Simulation summary

We ran r²SCAN on Sr2SnO4 in Cmce (at 5 GPa) (remark: without LO-TO splitting) and found that its highest Γ-point phonon frequency is 816 1/cm.